Calculations on Ga3Ni2Co (space group P4/mmm) with r2SCAN yield a volume per atom of 11.8 Å³ per atom.

With r2SCAN, we obtain for MgGeIn2Sb2O8 (space group Cm) a volume per atom of 15.6 Å³ per atom.

Calculations on Ba4PbO5 (space group I4/m) with r2SCAN yield a volume per atom of 20.5 Å³ per atom.

Calculations on BeRb4AsP (space group P1) with HSE06 yield a volume per atom of 37.6 Å³ per atom.